{"formula": "LiIr4Pt2Cu", "sg": "P3m1", "xc": "r2SCAN meta-GGA", "formation enthalpy [eV per atom]": -0.14}
{"formula": "BaZnGaSn2", "sg": "I4mm", "xc": "r2SCAN meta-GGA", "atomic volume [Å³/atom]": 26.1}